Simulation summary

Calculations on an In atom (bonded to 5 O at 2.08 to 2.29 Å) in a-InGaZnO (In:Ga:Zn = 2:1:1) (quenched structure 3, no defects) with LAK on r2SCAN geometries (remark: such values missed their lab check, which had only other elements; a learned potential made the glass) yield an indium-115 quadrupolar coupling C_Q of -225 MHz.
With PBEsol ΔSCF on r2SCAN+rVV10 geometries, we obtain for a C atom (bonded to 2 O and C) of intact adsorbed acetic acid on amorphous HfO$_{2}$ with a surface OH density of 6.7 nm⁻² (surface coverage 0.84 nm⁻²) (remark: its lab check passed, but had no case like this; one small patch, and a learned potential made the glass; less sure, as electrons probably drifted into a level that the hole pulls down) a C 1s core ionization energy (relative to the vacuum level of the surface with no adsorbate, calibrated using one experimental peak) of 293.73 eV.
With r²SCAN, we obtain for an O atom (bonded to 1 In, 1 Ga and 1 Zn; 3.47 Å from the defect) at interstitial H (charge +1; as a hydroxyl; nearest metals In at 2.6 Å, Zn at 2.7 Å, Zn at 2.7 Å, Zn at 2.7 Å and Ga at 3.3 Å) in amorphous InGaZnO4 of low density (5.24 g/cm³) (remark: such values missed their lab check; a learned potential made the glass) a nuclear quadrupole coupling constant C_Q of ¹⁷O of 4.27 MHz and a quadrupolar asymmetry parameter η$_{Q}$ of 0.24.
With DFT-LDA, we obtain for wurtzite GaN with Mg on 4.17% of the cation sites and Zr on 4.17% of the cation sites (stress-free, one quasi-random Ga44Mg2Zr2N48 cell) (remark: not checked against measurements) an electromechanical coupling coefficient k_t² of 2.7 %.
With ωB97M-V without VV10//ωB97X-D3(BJ), we obtain for gaseous GeH2(tBu) (name: (tert-butyl)dihydridogermanium) (remark: not checked against measurements) an average static electronic dipole polarizability of 13.1 Å3.
With GGA-PBEsol, we obtain for wurtzite AlN co-doped with Mg (16.7% of cation sites) and Ta (8.33% of cation sites) ((0001) thin film, -3% epitaxial strain, one Al$_{36}$Mg$_{8}$Ta$_{4}$N$_{48}$ SQS supercell, lowest unconstrained path found for ferroelectric switching of 48 f.u.) (remark: not checked against measurements) an energy barrier for polarization reversal of 89.9 meV per formula unit.
With GGA-PBEsol, we obtain for wurtzite Al$_{0.75}$Sc$_{0.25}$N containing 8.33 at.% yttrium relative to total cations ((0001) film, biaxial strain ε = 0%, one Al$_{32}$Sc$_{12}$Y$_{4}$N$_{48}$ quasirandom cell, no domain walls) (remark: not checked against measurements) an e$_{33}$ of 2.53 C m⁻², an e$_{31}$ of -0.76 C m⁻², an e$_{15}$ of -0.31 C m⁻² and an e31,f piezoelectric coefficient of a substrate-clamped film of -2.36 C m⁻².
Calculations on atomic H adsorbed on Si(111), with one OH on each top Si atom (coverage of 0.87 nm⁻²) with r2SCAN+rVV10 (remark: an idealized termination; a bond of the surface opens) yield a shortest H-Si bond length between adsorbate and surface of 1.49 Å.
Calculations on an isolated pair of neutral K and Xe atoms (lowest electronic state found, spin-unrestricted) with scalar-relativistic Hartree-Fock (remark: unlike r2SCAN's) yield a number of unpaired electrons (n$_{α}$ − n$_{β}$) at r = 0.25 Å of 3.
Calculations on the potassium–zirconium neutral-atom pair in isolation (lowest electronic state found, relative to the separated-atom limit) with scalar-relativistic Hartree-Fock (remark: not checked against measurements) yield a two-body interaction energy at 0.25 Å separation of 8217.4 eV, a two-body interaction energy at 0.3 Å separation of 5413.7 eV, a two-body interaction energy at 0.35 Å separation of 3783.7 eV, a two-body interaction energy at 0.4 Å separation of 2643.6 eV, a two-body interaction energy at 0.45 Å separation of 1879.7 eV and a two-body interaction energy at 0.5 Å separation of 1381.0 eV.
With DD-RSH-CAM, we obtain for P substituting for Sb in rhombohedral antimony telluride a closest phosphorus–tellurium distance, charge state 0 of 2.60 Å and a displacement of P from the lattice site in charge state 0 of 0.15 Å.
Calculations on the second intermediate in the aqueous cleavage of the Si-H bond of Si(SiH3)(OH)2-H (a cluster model of silicon) by F⁻ (3 further explicit waters, etchant at 1 mol/L, associative path; at this point: with the bond broken and a new group on the center) with B3LYP-D4/C-PCM yield a Si-H bond distance (bond to the leaving group) of 3.775 Å, a d(Si–F) of the new bond of 1.626 Å and a bond angle between the newly attached and departing groups of 175 deg.